| crystal | symmetry | case | theory | result |
|---|---|---|---|---|
| YScCCl2 | R3m | - | the Bethe-Salpeter equation (on r²SCAN's bands) | binding energy of the lowest singlet exciton by the Bethe-Salpeter equation 0.316 eV; height of the first bright exciton above the lowest singlet 11 meV; separation of the lowest singlet from the first that isn't dark 11 meV; total oscillator strength of the first bright exciton 2.67 per nm³; best-polarised oscillator strength of the first bright exciton 4.0 per nm³; height of the lowest singlet exciton above the lowest triplet 36.5 meV |
| KNaH2 | R-3m | - | the Bethe-Salpeter equation (on r²SCAN's bands) | binding energy of the lowest singlet exciton by the Bethe-Salpeter equation 1.106 eV; height of the first bright exciton above the lowest singlet 0.000 meV; total oscillator strength of the first bright exciton 11.23 per nm³; best-polarised oscillator strength of the first bright exciton 16.8 per nm³; height of the lowest singlet exciton above the lowest triplet 386.9 meV |
| Cs2YInCl6 | Fm-3m | - | the Bethe-Salpeter equation (on r²SCAN's bands) | binding energy of the lowest singlet exciton by the Bethe-Salpeter equation 0.677 eV; height of the first bright exciton above the lowest singlet 0.000 meV; height of the lowest singlet exciton above the lowest triplet 828.2 meV |
| CaHF | P4_2/mmc | - | the Bethe-Salpeter equation (on r²SCAN's bands) | binding energy of the lowest singlet exciton by the Bethe-Salpeter equation 0.880 eV; height of the first bright exciton above the lowest singlet 0.000 meV; separation of the lowest singlet from the first that isn't dark 0.000 meV; total oscillator strength of the first bright exciton 2.61 per nm³; best-polarised oscillator strength of the first bright exciton 7.8 per nm³ |
| CuNbCl6 | R3 | - | the Bethe-Salpeter equation (on r²SCAN's bands) | binding energy of the lowest singlet exciton by the Bethe-Salpeter equation 0.626 eV; height of the first bright exciton above the lowest singlet 0.000 meV; total oscillator strength of the first bright exciton 1.08 per nm³; height of the lowest singlet exciton above the lowest triplet 42.9 meV |
| SnClF | Pnma | - | the Bethe-Salpeter equation (on r²SCAN's bands) | binding energy of the lowest singlet exciton by the Bethe-Salpeter equation 0.471 eV; height of the first bright exciton above the lowest singlet 0.000 meV; total oscillator strength of the first bright exciton 0.63 per nm³; best-polarised oscillator strength of the first bright exciton 1.9 per nm³; height of the lowest singlet exciton above the lowest triplet 688.3 meV |
| CuScCl4 | I4_1/a | - | the Bethe-Salpeter equation (on r²SCAN's bands) | binding energy of the lowest singlet exciton by the Bethe-Salpeter equation 0.531 eV; height of the first bright exciton above the lowest singlet 288 meV; total oscillator strength of the first bright exciton 0.17 per nm³; best-polarised oscillator strength of the first bright exciton 0.3 per nm³; height of the lowest singlet exciton above the lowest triplet 9.6 meV |
| Cs3P7 | P41 | gap: HSE06 | the Bethe-Salpeter equation (on r²SCAN's bands) | binding energy of the lowest singlet exciton by the Bethe-Salpeter equation 1.108 eV; separation of the lowest singlet from the first that isn't dark 336 meV; height of the lowest singlet exciton above the lowest triplet 232.4 meV |
| K2TiSe2S | C2/c | - | the Bethe-Salpeter equation (on r²SCAN's bands) | binding energy of the lowest singlet exciton by the Bethe-Salpeter equation 0.597 eV; height of the first bright exciton above the lowest singlet 0.000 meV; separation of the lowest singlet from the first that isn't dark 0.000 meV; height of the lowest singlet exciton above the lowest triplet 84.2 meV |
| HgC2O2F3 | P-1 | - | the Bethe-Salpeter equation (on r²SCAN's bands) | binding energy of the lowest singlet exciton by the Bethe-Salpeter equation 1.826 eV; height of the first bright exciton above the lowest singlet 474 meV; separation of the lowest singlet from the first that isn't dark 0.000 meV; total oscillator strength of the first bright exciton 3.57 per nm³; best-polarised oscillator strength of the first bright exciton 10.7 per nm³; height of the lowest singlet exciton above the lowest triplet 441.8 meV |
| RbN4Br | P4/mmm | - | the Bethe-Salpeter equation (on r²SCAN's bands) | binding energy of the lowest singlet exciton by the Bethe-Salpeter equation 1.385 eV; height of the first bright exciton above the lowest singlet 315 meV; total oscillator strength of the first bright exciton 1.01 per nm³; best-polarised oscillator strength of the first bright exciton 3.0 per nm³ |
| K2BeCl4 | I-42m | gap: G0W0 | the Bethe-Salpeter equation (on r²SCAN's bands) | binding energy of the lowest singlet exciton by the Bethe-Salpeter equation 1.051 eV; height of the first bright exciton above the lowest singlet 0.000 meV; total oscillator strength of the first bright exciton 4.18 per nm³; height of the lowest singlet exciton above the lowest triplet 205.1 meV |
| K5Br7 | C2/m | - | the Bethe-Salpeter equation (on r²SCAN's bands) | binding energy of the lowest singlet exciton by the Bethe-Salpeter equation 2.591 eV; height of the lowest singlet exciton above the lowest triplet 620.6 meV |
| cubic perovskite CsMgF3 | - | gap: G0W0 | the Bethe-Salpeter equation (on r²SCAN's bands) | binding energy of the lowest singlet exciton by the Bethe-Salpeter equation 1.142 eV; height of the first bright exciton above the lowest singlet 0.000 meV; total oscillator strength of the first bright exciton 15.85 per nm³; best-polarised oscillator strength of the first bright exciton 15.8 per nm³; height of the lowest singlet exciton above the lowest triplet 252.6 meV |
| K2(BH4)Cl | P-4m2 | - | the Bethe-Salpeter equation (on r²SCAN's bands) | binding energy of the lowest singlet exciton by the Bethe-Salpeter equation 1.597 eV; height of the first bright exciton above the lowest singlet 0.000 meV; total oscillator strength of the first bright exciton 5.24 per nm³; best-polarised oscillator strength of the first bright exciton 7.9 per nm³; height of the lowest singlet exciton above the lowest triplet 258.7 meV |
| O3-NaScO2 | - | - | the Bethe-Salpeter equation (on r²SCAN's bands) | binding energy of the lowest singlet exciton by the Bethe-Salpeter equation 1.317 eV; separation of the first bright exciton from the lowest singlet 0.000 meV; total oscillator strength of the first bright exciton 1.51 per nm³; best-polarised oscillator strength of the first bright exciton 2.3 per nm³; height of the lowest singlet exciton above the lowest triplet 166.1 meV |